{"compound": "rhombohedral CuSc2O", "space_group": "R3m, #160", "system": "-1.5% biaxial strain in the (0001) plane", "method": "r²SCAN", "strain perpendicular to the (0001) plane [%]": 1.115}
{"compound": "trigonal CaBi2O6", "space_group": "P-31m, #162", "system": "+0.5% biaxial strain in the (0001) plane", "method": "HSE06", "strain perpendicular to the (0001) plane [%]": -0.539}
{"compound": "rhombohedral Sc3In2Al2N7", "space_group": "R-3m, #166", "system": "+2% biaxial strain in the (0001) plane", "method": "HSE06", "strain perpendicular to the (0001) plane [%]": -0.790}
{"compound": "rhombohedral Al5P2AsSb2", "space_group": "R3m, #160", "system": "-3% biaxial strain in the (0001) plane", "method": "r²SCAN", "strain perpendicular to the (0001) plane [%]": 1.526}
{"compound": "trigonal KCdSbCl6", "space_group": "P312, #149", "system": "-3% biaxial strain in the (0001) plane", "method": "r²SCAN", "strain perpendicular to the (0001) plane [%]": 5.185}
{"compound": "rhombohedral NiRhF6", "space_group": "R-3, #148", "system": "-2.4% biaxial strain in the (0001) plane", "method": "r²SCAN", "strain perpendicular to the (0001) plane [%]": 1.909}
{"compound": "rhombohedral Rb3NbSeTe3", "space_group": "R3m, #160", "system": "+2.4% biaxial strain in the (0001) plane", "method": "r²SCAN", "strain perpendicular to the (0001) plane [%]": -1.462}
{"compound": "Ti2Sn", "space_group": "P63/mmc", "system": "-1.5% biaxial strain in the (0001) plane", "method": "r²SCAN", "strain perpendicular to the (0001) plane [%]": 0.544}
{"compound": "wurtzite boron monophosphide", "system": "-2% biaxial strain in the (0001) plane", "method": "r²SCAN", "strain perpendicular to the (0001) plane [%]": 0.186}
{"compound": "rhombohedral SnGe3", "space_group": "R3m, #160", "system": "+1% biaxial strain in the (0001) plane", "method": "r²SCAN", "strain perpendicular to the (0001) plane [%]": -0.400}
{"compound": "hexagonal AuZn5", "space_group": "P-62m, #189", "system": "-1% biaxial strain in the (0001) plane", "method": "r²SCAN", "strain perpendicular to the (0001) plane [%]": 0.928}
{"compound": "trigonal LiTlZrF6", "space_group": "P312, #149", "system": "+1.5% biaxial strain in the (0001) plane", "method": "r²SCAN", "strain perpendicular to the (0001) plane [%]": -1.630}
{"compound": "trigonal NbMoSeTe3", "space_group": "P3m1, #156", "system": "-3% biaxial strain in the (0001) plane", "method": "r2SCAN+rVV10", "strain perpendicular to the (0001) plane [%]": 1.262}
{"compound": "rhombohedral KInCl3", "space_group": "R3, #146", "system": "-0.5% biaxial strain in the (0001) plane", "method": "r²SCAN", "strain perpendicular to the (0001) plane [%]": 1.005}
{"compound": "trigonal Cs2La2SSe3", "space_group": "P3m1, #156", "system": "+0.75% biaxial strain in the (0001) plane", "method": "r²SCAN", "strain perpendicular to the (0001) plane [%]": -0.517}
{"compound": "hexagonal CaO (burnt lime)", "space_group": "P6_3/mmc, #194", "system": "-0.75% biaxial strain in the (0001) plane", "method": "r²SCAN", "strain perpendicular to the (0001) plane [%]": 0.150}